First-principles data

Within DFT (r2SCAN), a Zn atom (bonded to 5 O; to 4 O without the defect; 3.99 Å from the defect) at interstitial H (charge -1; as a hydroxyl; nearest metals Zn at 2.3 Å, Zn at 2.4 Å, Zn at 2.6 Å, Ga at 2.6 Å and Zn at 2.6 Å) in non-crystalline Ga-Zn oxide of metal composition Ga:Zn = 1:5 (remark: such values missed their lab check; a learned potential made the glass; metals trap two of the electrons, and in HSE06 such forms are almost never as stable as charge +1; includes a lasting rearrangement of the glass) is found to have a ⁶⁷Zn NMR quadrupolar coupling parameter C_Q of -25.5 MHz and an EFG asymmetry parameter η of 0.42.